Simulation summary

## orthorhombic Ca<sub>3</sub>Ga<sub>2</sub>Ge<sub>2</sub> (calcium gallium germanide) (Immm), (010)-oriented surface, 6.7 Å film
MACE-MPA-0 (machine-learned potential) results
γ<sub>surf</sub>: 0.81 J/m²

## orthorhombic Ti<sub>2</sub>Pd<sub>3</sub> intermetallic (Cmcm), (100)-oriented surface, 14.1 Å film
DFT-HSE06 results
remark: doubtful: it includes the strain energy of another functional's geometry
γ<sub>surf</sub>: 1.95 J/m²

## tetragonal Sr<sub>2</sub>Pd intermetallic (I4/mcm), (100)-oriented surface, 7.4 Å film
DFT-PBEsol results
γ<sub>surf</sub>: 0.36 J/m²

## LaRhPF (P4/nmm), (100) surface, 9.7 Å film
DFT-r2SCAN results
γ<sub>surf</sub>: 1.16 J/m²

## InGa4P5 (R3m), (11-20) surface, 5.9 Å film
DFT-r2SCAN results
γ<sub>surf</sub>: 0.88 J/m²

## monoclinic Au<sub>2</sub>GaTe<sub>3</sub> (gold gallium telluride) (Cc), (010)-oriented surface, 19.7 Å film
DFT-PBEsol results
γ<sub>surf</sub>: 0.34 J/m²

## Mg3La4Y (P4/mmm), (110) surface, 8.2 Å film
vdW-DF-cx results
remark: doubtful: it includes the strain energy of another functional's geometry
γ<sub>surf</sub>: 1.05 J/m²

## orthorhombic HoPtSi (holmium platinum silicide) (Pnma), (100)-oriented surface, 3.5 Å film
MACE-MPA-0 (machine-learned potential) results
γ<sub>surf</sub>: 1.34 J/m²

## tetragonal CaIr<sub>2</sub>Zn<sub>4</sub> intermetallic (I4/mmm), (101)-oriented surface, 8.2 Å film
DFT-r2SCAN results
γ<sub>surf</sub>: 1.51 J/m²

## monoclinic Mg<sub>3</sub>Rh<sub>2</sub>Zn<sub>4</sub> intermetallic (C2/m), (100)-oriented surface, 8.3 Å film
SevenNet-l3i5 (machine-learned potential) results
γ<sub>surf</sub>: 1.14 J/m²

## cubic Co<sub>3</sub>Al intermetallic (Fm-3m), (110)-oriented surface, 5.9 Å film
WC results
remark: doubtful: it includes the strain energy of another functional's geometry
γ<sub>surf</sub>: 2.77 J/m²

## MgCd2STe2 (Imm2), (010) surface, 13.2 Å film
TM results
remark: doubtful: it includes the strain energy of another functional's geometry
γ<sub>surf</sub>: 0.30 J/m²

## cubic MgGa<sub>3</sub> intermetallic (Pm-3m), (111)-oriented surface, 11.9 Å film
r2SCAN+SOC results
γ<sub>surf</sub>: 0.51 J/m²

## tetragonal BaRh<sub>4</sub>Sn<sub>6</sub> intermetallic (I-42m), (001)-oriented surface, 9.6 Å film
HSE12s results
remark: doubtful: it includes the strain energy of another functional's geometry
γ<sub>surf</sub>: 1.02 J/m²

## tetragonal BaSr<sub>4</sub>Ca intermetallic (P4/mmm), (110)-oriented surface, 13.3 Å film
vdW-DF3-opt2 results
remark: doubtful: it includes the strain energy of another functional's geometry
γ<sub>surf</sub>: 0.42 J/m²

## monoclinic CeRuSn intermetallic (C2/m), (001)-oriented surface, 14.4 Å film
DFT-PBEsol results
γ<sub>surf</sub>: 1.32 J/m²

## monoclinic IrIn intermetallic (C2/m), (100)-oriented surface, 17.4 Å film
DFT-HSE06 results
remark: doubtful: it includes the strain energy of another functional's geometry
γ<sub>surf</sub>: 1.99 J/m²

## Sc5PSe4 (I4/m), (100) surface, 17.0 Å film
PET-OMAD-S (machine-learned potential) results
γ<sub>surf</sub>: 0.95 J/m²

## hexagonal Fe<sub>3</sub>As (iron arsenide) (P6<sub>3</sub>/mmc), (10-10)-oriented surface, 8.7 Å film
mBEEF results
remark: doubtful: it includes the strain energy of another functional's geometry
γ<sub>surf</sub>: 0.81 J/m²

## TiRh5Zn2 (I4/mmm), (100) surface, 9.8 Å film
DFT (LDA) results
remark: doubtful: it includes the strain energy of another functional's geometry
γ<sub>surf</sub>: 2.74 J/m²

## monoclinic AgZn<sub>4</sub> intermetallic (C2/m), (110)-oriented surface, 10.5 Å film
MACE-MPA-0 (machine-learned potential) results
γ<sub>surf</sub>: 0.70 J/m²

## Hf2WTiC4 (R3m), (11-20) surface, 7.9 Å film
DFT (LDA) results
remark: doubtful: it includes the strain energy of another functional's geometry
γ<sub>surf</sub>: 3.75 J/m²

## orthorhombic CsKAgSb (cesium potassium silver antimonide) (Ama2), (110)-oriented surface, 10.2 Å film
DFT-PBEsol results
γ<sub>surf</sub>: 0.39 J/m²

## VNiSi (Pnma), (010) surface, 7.0 Å film
DFT-PBEsol results
γ<sub>surf</sub>: 2.93 J/m²

## tetragonal ScCoBN (P4/nmm), (100)-oriented surface, 8.2 Å film
DFT (LDA) results
remark: doubtful: it includes the strain energy of another functional's geometry
γ<sub>surf</sub>: 2.80 J/m²

## RhNbO4 (P2/c), (010) surface, 5.7 Å film
MACE-MPA-0 (machine-learned potential) results
γ<sub>surf</sub>: 0.91 J/m²

## TiAl8 (I4/mmm), (001) surface, 5.8 Å film
DFT-PBEsol results
γ<sub>surf</sub>: 1.36 J/m²

## tetragonal LaPtAuSi<sub>2</sub> (lanthanum platinum gold silicide) (P4/nmm), (100)-oriented surface, 6.5 Å film
r2SCAN+SOC results
remark: doubtful: it includes the strain energy of another functional's geometry
γ<sub>surf</sub>: 1.38 J/m²

## tetragonal LaPd<sub>4</sub>In<sub>2</sub> intermetallic (I4/mmm), (101)-oriented surface, 4.4 Å film
optB88-vdW results
remark: doubtful: it includes the strain energy of another functional's geometry
γ<sub>surf</sub>: 1.14 J/m²

## hexagonal KLiS (potassium lithium sulfide) (P6<sub>3</sub>/mmc), (11-20)-oriented surface, 10.4 Å film
r2SCAN+D3(BJ)-ATM results
γ<sub>surf</sub>: 0.65 J/m²

## In4P3As (P3m1), (11-20) surface, 6.3 Å film
r2SCAN+D3(BJ)-ATM results
γ<sub>surf</sub>: 0.75 J/m²

## monoclinic Y<sub>8</sub>FeGa<sub>2</sub> intermetallic (C2/m), (110)-oriented surface, 9.5 Å film
DFT-r2SCAN results
γ<sub>surf</sub>: 1.02 J/m²